First-principles data

Compound, Space group, System, Theory, Remark, Formation energy relative to that of off-center O on Si's site [eV]
platinum silicide, Pnma, O at a vacancy of Pt near Pt on Si's site, r2SCAN, "not checked against measurements; the crystal distorts easily, so it may depend on the cell; may not be converged with the cell's size; may depend on the cell's size", -0.82